Simulation summary

diamond cubic Si, F interstitial complexed with an O interstitial (F_i–O_i), M_tot = 1 μ_B at q = 0, M_tot = 0 μ_B at q = -1, metastable state at q = -1 by DD-r²SCAN (remark: one charge is never the lowest (negative U); one charge would lose its carrier to a band; such values missed their lab check) → lattice relaxation energy in charge state 0, starting from the relaxed structure of charge state -1 0.16 eV, mean number of phonons emitted (Huang–Rhys factor) on relaxing in charge state 0 from the charge -1 geometry 6.8, ħΩ (charge 0, 0/-1 configuration coordinate) 23 meV, lattice relaxation energy in charge state -1, starting from the relaxed structure of charge state 0 0.12 eV, mean number of phonons emitted (Huang–Rhys factor) on relaxing in charge state -1 from the charge 0 geometry 4.9, ħΩ (charge -1, 0/-1 configuration coordinate) 23 meV
In-Ga-Zn oxide (amorphous, 2:3:1 metal atomic ratio), Ga atom (bonded to 4 O at 1.83 to 1.93 Å) (the lower in coupling of 2 such), undefected host, quenched structure no. 4 by r²SCAN with semicore states (remark: such values missed their lab check; a learned potential made the glass; the sign means little, as η is near 1) → ⁷¹Ga quadrupole coupling C_Q (eQV_zz/h) -16.4 MHz
cubic GaAs, substitutional Bi on the Ga site (BiGa), net magnetization 0 μB (q = +2), 1 μB (q = +1) by DD-r²SCAN (remark: such values missed their lab check) → vertical photoluminescence energy for electron capture at charge +2 0.96 eV, vertical photoionization energy for electron emission from charge state +1 1.21 eV, vertical optical emission energy, defect to valence band, charge +1 before capture 0.13 eV, optical ionization energy (vertical) for hole detrapping from charge +2 0.39 eV
reaction Ni(CH2CHCH2)(Cp)* → Ni(CH2CHCH2)* + (Cp)* on Al-terminated Ni2Al3(10-11) by RPBE//rev-vdW-DF2 (remark: DFT didn't follow the whole path) → reaction barrier measured from the adsorbed reactant 1.00 eV, apparent activation barrier, referenced to the gas-phase reactant 0.63 eV